ordered Sr1.5Ca1.5Ga2As4 (C2, no. 5) was studied in PET-MAD-S 1.6 (machine-learned potential), where its polycrystalline transverse sound velocity equals 2.445 km/s and its Debye temperature (elastic) equals 274.2 K.
CuAgSb2S4 (I-42m, no. 121) was studied in SevenNet-l3i5 (machine-learned potential), where its atomic volume equals 22.6 Å3/atom.
Zn3PI3 (Pm, no. 6) was studied in PBEsol+U, where its hole conductivity effective mass (directional harmonic mean) equals 0.643 m₀.
Zr2TiHfO8 (C222) (on the lattice of Zr2TiGeO8) was studied in vdW-DF, where its calculated direct gap Eg,dir equals 3.171 eV.
ordered Sr0.5Ca0.5S2 (P2/c, no. 13) was studied in HSE, where its unit cell dimension a equals 8.720 Å, its b-axis length equals 4.533 Å, its c-axis lattice parameter equals 8.582 Å, its calculated density equals 2.848 g/cm3, its ⟨dNN⟩ equals 2.392 Å and its interaxial angle β in the conventional cell equals 118.4 deg.
Within HSE, Hf2ZrPtS8 (C2/m) (remark: doubtful) is found to have an average electron effective mass of 0.43 m₀.
Within PET-OMat-S (machine-learned potential), BiInNi (P63mc, no. 186) is found to have a Hill shear modulus of 24.52 GPa, an aggregate Young's modulus Y (VRH) of 64.95 GPa, a second-order elastic constant C11 of 92.88 GPa, a second-order elastic constant C12 of 51.12 GPa, a second-order elastic constant C13 of 44.83 GPa and a second-order elastic constant C33 of 87.78 GPa.
ZnNb4C2P (P-6m2, no. 187) was studied in AM05, where its atomic volume equals 13.8 Å3/atom.
Within r2SCAN+SOC, AuNb6Ta (Pm-3, no. 200) is found to have an atomic volume of 18.1 Å3/atom.
NbCuO3 (C2/m, no. 12) (+1% equibiaxial strain in (001)) was studied in r2SCAN+rVV10+SOC, where its strain energy equals 0.926 meV per atom and its half-trace of the in-plane stress tensor (compression negative) equals 1.078 GPa.
rubidium hydrosulfide (RbHS) (Cmcm, no. 63) (+1% equibiaxial strain in (001)) was studied in SevenNet-l3i5 (machine-learned potential), where its atomic volume equals 28.0 Å3/atom.
Within PET-OMAD-S+D3(BJ) (machine-learned potential), ordered CdPbS1.5Te0.5 (R3m, no. 160) (remark: without LO-TO splitting) is found to have a highest phonon wavenumber at q = 0 (without LO–TO splitting) of 283 cm⁻¹.